Computed values

When the N + Au system (two neutral atoms in free space) (lowest electronic state found, head-on collision, vs. center-of-mass energy) is calculated with scalar-relativistic MP2 (remark: not checked against measurements), the distance of closest approach (at 1000 eV) is 0.4751 Å and the distance of closest approach (at 3000 eV) is 0.3187 Å.